Computed values

compound & system & theory & remark & energy of the transition state relative to the gas-phase reactant [eV] & energy of the transition state less that on the clean surface, both relative to the gas [eV] \\
\hline
MoF5(ads) → MoF4(ads) + F(ads) on Mo(110) at a NH precoverage of 10.7 nm⁻² & supercell area of 1.12 nm² & optB88-vdW//rev-vdW-DF2 & the same calculation in rev-vdW-DF2 missed its lab check on clean surfaces' barriers; the barrier may be too high, as the path starts above the reactants' lowest state; the saddle has no imaginary mode on a rigid slab; the layer rearranges into a higher form than its reference, and a lower one may exist & -2.08 & 1.92 \\